First-principles data

LAK on r2SCAN geometries run on amorphous In-Ga-Zn oxide (In:Ga:Zn = 2:1:2), Ga atom (bonded to 5 O; 2.60 Å from the defect) at interstitial H (charge -1; as a hydroxyl; nearest metals Ga at 2.5 Å, Ga at 2.6 Å, Zn at 2.7 Å, Zn at 2.7 Å and Zn at 3.0 Å) (remark: such values missed their lab check; a learned potential made the glass; it may ionize in a larger cell; metals trap two of the electrons, and in HSE06 such forms are almost never as stable as charge +1; includes a lasting rearrangement of the glass) finished: quadrupole coupling C_Q of ⁷¹Ga = -22.3 MHz
r2SCAN+rVV10//rev-vdW-DF2 run on Al(CH₃)₃ on Al/Ni-terminated NiAl(110) with 22.4 preadsorbed Ni atoms per nm², 0.94 nm² surface supercell (remark: the same calculation in rev-vdW-DF2 missed its lab check on clean surfaces; the surface itself rearranges; may include the slab's own magnetism; the program warned about an electronic state; the layer rearranges into a higher form than its reference, and a lower one may exist; an adsorbed state may be short-lived) finished: adsorption energy (negative if bound) = -2.59 eV, change in adsorption energy from the clean surface (positive if weaker) = -1.51 eV
r2SCAN ΔSCF on r2SCAN+rVV10 geometries run on hydroxylated hexagonal La₂O₃(0001) (10.0 OH/nm²), surface O atom (bonded to H and 2 La, and to Hf of the adsorbate; donating an H bond to O; 0.1 Å above the adsorbate-free surface's top heavy atom; one of 2 alike) beside the adsorbed product of the step O-H* + HfCl4 → O-HfCl3* + HCl, adsorbed at an areal density of 0.83/nm² (remark: its lab check passed, but had no case like this; one of several forms of this termination; the surface is metastable, as it has a lower form; the substrate's O line converged slowly; the product may have lower forms) finished: initial-state part of the O 1s shift (relative to the substrate's own line) = 1.47 eV
scalar-relativistic ωB97M-V run on isolated neutral N–Y diatomic system, different orbitals for different spins, lowest state found (remark: unlike r2SCAN's) finished: net number of unpaired spins (0.8 Å apart) = 0.00
r2SCAN on r2SCAN+rVV10 geometries run on pristine copper (111) substrate, intact adsorbed BH3, adsorbed at an areal density of 1.14/nm² finished: work function with the adsorbate = 4.86 eV
r2SCAN+rVV10 run on amorphous TiO₂ with 4.1 OH per 100 Å² of surface, reaction O-H* + MoOF4 → O-MoOF3* + HF, 1.46 nm² surface unit cell (remark: not checked against measurements; one patch of a glass that a learned potential made) finished: reaction energy (from the separated reactants to the adsorbed products) = -0.99 eV, reaction energy (from the separated reactants to the separated products) = -0.41 eV, reaction energy (from the separated reactants to the separated products, with the surface annealed) = -0.54 eV, desorption energy of the gaseous product = 0.58 eV
ωB97X-D3(BJ) run on addition channel of the gas-phase CrO₂Cl₂ + H₂O reaction leading to CrO(OH)₂Cl₂ finished: activation entropy at 298 K and 1 bar (from separated reactants, singlet path) = -151.6 J/(mol K), zero-point contribution to the activation enthalpy (from separated reactants, singlet path) = -0.6 kJ/mol
DD-PBE0 on HSE06 geometries run on c-In₂O₃, point defect Oᵢ, charge +1, spin 1/2, about C1 symmetry, nucleus: In with 6 O at 2.12 to 2.24 Å, 4.62 Å from the atom with the most spin finished: quadrupole coupling eQVzz/h of ¹¹⁵In = 144 MHz, net spin on the atom (in its Voronoi cell) = 0.000 electrons
rev-vdW-DF2 run on the reaction CO* → C* + O* on Rh(111) precovered with 4.0 CHC per nm², 1.01 nm² cell (remark: this method missed its lab check on clean surfaces' barriers; the surface itself rearranges; the barrier may be too high, as the path starts above the reactants' lowest state; the layer rearranges into a higher form than its reference, and a lower one may exist) finished: activation barrier from the adsorbed reactant = 3.60 eV
HSE06-D3(BJ)//r2SCAN+rVV10 with a CCSD(T) cluster correction run on α-cristobalite SiO₂(101) surface with 4.9 single silanols/nm², etch step (*O)3Si(NH2) + HCl(g) → (*O)3SiCl + NH3(g) (HCl replacing NH2), 1.63 nm² supercell (remark: r2SCAN+rVV10 missed its lab check on barriers; a higher saddle may lie on the way; the saddle covers only a later part of the step) finished: activation barrier (from the start of the path) = 0.68 eV, transition-state energy (relative to the separated reactants) = 0.01 eV
LAK on r2SCAN geometries run on amorphous Ga-Zn oxide (Ga:Zn = 1:1), Zn atom (neighbours O at 1.87, 1.89 and 2.02 Å; H at 1.90 Å; nearest metal Zn at 2.74 Å; 1.9 Å from the defect) at interstitial H (charge 0; as H on metal; nearest metals Zn at 1.8 Å, Zn at 1.9 Å, Zn at 2.2 Å, Zn at 2.6 Å and Zn at 2.8 Å) (remark: a learned potential made the glass; the structure isn't a minimum in HSE06; this form is never the stable one in HSE06) finished: net s spin on the atom (in its PAW sphere) = -0.009 electrons, net p spin on the atom (in its PAW sphere) = 0.006 electrons, net d spin on the atom (in its PAW sphere) = 0.044 electrons
r2SCAN molecular dynamics run on SiGe (F-43m), recoiling Si atom, bonded to 4 Ge, 144-atom cell at 0 K, kicked along [0.34 0.92 -1], 49° from pointing at a bonded neighbour, on a line that passes 1.0 Å from the Si atom 3.8 Å ahead, one trajectory after a recoil of 10.9 eV finished: distance of the struck atom from its site (at 37.45 fs) = 2.49 Å, distance of the struck atom from its site (at 55.83 fs) = 3.20 Å, distance of the struck atom from its site (at 82.5 fs) = 3.79 Å, distance of the struck atom from its site (at 122.25 fs) = 4.37 Å, distance of the struck atom from its site (at 186.83 fs) = 4.99 Å, distance of the struck atom from its site (at 276.26 fs) = 4.88 Å
B2GP-PLYP-D3(BJ)//ωB97X-D3(BJ) run on gas-phase bond fission of CuCl(N₂) yielding Cu(N₂) + Cl (remark: not checked against measurements; a ligand is only loosely held, with no true bond) finished: bond dissociation energy at 0 K = 4.80 eV
r2SCAN+rVV10//rev-vdW-DF2 run on Al(CH3CH(CH3)O)(N(CH3)2)2 adsorbed on Al-terminated Al3Ti(110) (remark: the same calculation in rev-vdW-DF2 missed its lab check on binding energies) finished: harmonic free energy of adsorption at 10 Pa (200 °C) = -1.48 eV, harmonic free energy of adsorption at 10 Pa (300 °C) = -1.13 eV, harmonic free energy of adsorption at 10 Pa (400 °C) = -0.77 eV
rev-vdW-DF2 run on (0001)-oriented α-Al₂O₃ with a hydroxylated surface (15.3 bridging OH sites/nm²), band of the bend of OH bonded to two Al (the higher in wavenumber of 2 such; one mode per cell) at the reacting site before the step O-H* + SiH2Cl2 → O-SiH2Cl* + HCl, 1.4 nm² supercell (remark: such values missed their lab check in r2SCAN+rVV10) finished: harmonic wavenumber = 907 cm-1
ωB97M-V//ωB97X-D3(BJ) run on dissociative electron attachment to gas-phase SiHCl₂I yielding SiHCl₂⁻ + I (remark: not checked against measurements) finished: thermochemical threshold energy at 0 K = 0.69 eV